Simulation summary

Q: What does ωB97X-D3(BJ) give for gaseous SiFClBr2⁻ (doublet, anion of: dibromochlorofluorosilane)?
A: The Hirshfeld Nα − Nβ for the Cl atom is 0.06 and the spin population (Hirshfeld) of each bromine atom is 0.22.

Q: What does DFT-r2SCAN give for an In atom (bonded to 5 O and 1 H; to 6 O without the defect; 1.87 Å from the defect) at interstitial H (charge -1; as H on metal; nearest metals Ga at 1.8 Å, In at 1.9 Å, In at 2.7 Å, Ga at 2.9 Å and Ga at 3.4 Å) in amorphous In-Ga oxide (In:Ga = 1:2) (remark: such values missed their lab check, which had only other elements; a learned potential made the glass; usually not the lowest form at this charge)?
A: The C_Q (e²qQ/h) of ¹¹⁵In is -135 MHz and the ηQ is 0.81.

Task: estimate the ωB97M-V//ωB97X-D3(BJ) result for the gas-phase dissociation SbOBr2⁺ (rearranged) → SbOBr + Br⁺ (remark: not checked against measurements).
Answer: 0 K dissociation energy 4.16 eV

Q: What does B3LYP-D4/C-PCM give for the second transition state in the aqueous cleavage of the Si-Si bond of Si(OH)3-SiH3 (a cluster model of silicon) by H3PO4 (3 further explicit waters, etchant at 1 mol/L, associative path; at this point: Si-Si breaks and 3 H transfers)?
A: The Si-Si bond distance (bond to the leaving group) is 3.339 Å and the imaginary-mode frequency νi (magnitude) is 72 1/cm.